Q: What does rev-vdW-DF2 give for the reaction Ru(EtCp)(dmpd)* → Ru(dmpd)* + (EtCp)* on Ru(0001) precovered with 10.1 H per nm² (1.59 nm² cell, dmpd: 2,4-dimethylpentadienyl) (remark: this method missed its lab check on clean surfaces' barriers; the layer rearranges into a higher form than its reference, and a lower one may exist; the search may have missed a lower arrangement of the layer; any barrier to entering the layer is left out; DFT didn't follow the whole path; the saddle is mainly another motion than the bond's breaking)?
A: The transition-state level on the energy profile, with the gas-phase reactant as zero is 0.24 eV.

Task: estimate the optB88-vdW//rev-vdW-DF2 result for the reaction MoH2Cp2* → MoHCp2* + H* on Mo(110) precovered with 11.4 NH per nm² (A = 1.75 nm²) (remark: the same calculation in rev-vdW-DF2 missed its lab check on clean surfaces' barriers).
Answer: transition-state level on the energy profile, with the gas-phase reactant as zero 0.91 eV